[GGA-PBEsol] CuRu₂Sc₃(110) slab in No. 123, d_slab = 4.5 Å: work function = 3.89 eV
[DFT-LDA] SnAg(100) slab in No. 87, d_slab = 5.3 Å: work function = 4.66 eV
[r2SCAN+rVV10] NiFe₃(0001) slab in No. 166, d_slab = 4.0 Å: work function = 3.86 eV
[vdW-DF3-opt1] AlIr₂ZrCa(100) slab in No. 119, d_slab = 6.3 Å: work function = 3.94 eV
[GGA-PBEsol] Sn₂Pd₃Mg₂(112̄0) slab in No. 160, d_slab = 4.5 Å: work function = 4.10 eV
[HSE06 hybrid DFT] Al₃AuRu₂(110) slab in No. 123, d_slab = 10.9 Å (remark: doubtful): work function = 4.80 eV
[r2SCAN+SOC] Pd₂Ca₃As₄(110) slab in No. 12, d_slab = 8.1 Å: work function = 3.66 eV
[GGA-PBEsol] NiCo₅Rh₂(112̄0) slab in No. 160, d_slab = 6.4 Å: work function = 4.56 eV
[SG4] ordered Hf₀.₈Ti₀.₂C(100) slab in No. 87, d_slab = 7.2 Å: work function = 3.47 eV
[HISS] Ta₂Zr(101̄0) slab in No. 194, d_slab = 9.6 Å: work function = 3.87 eV
[r2SCAN meta-GGA] Al₂CuCo₂(110) slab in No. 139, d_slab = 8.0 Å (remark: doubtful): work function = 4.66 eV
[HSE06 hybrid DFT] In₅Sr(101̄0) slab in No. 191, d_slab = 4.5 Å (remark: doubtful): work function = 4.12 eV
[r2SCAN meta-GGA] kotulskite (PdTe), (101̄0) surface, d_slab = 7.2 Å: work function = 4.87 eV
[r2SCAN meta-GGA] Al₂Ni₂Co, thin (101̄1)-oriented layer, roughly 9 angstroms thick, using the ordered phase's crystallographic axes (remark: doubtful): work function = 4.32 eV
[r2SCAN meta-GGA] CuLuSi(112̄0) slab in No. 194, d_slab = 6.1 Å: work function = 4.40 eV
[GGA-PBEsol] Ru₂TiGe, thin (110)-oriented layer, ~8 Å thick: work function = 4.44 eV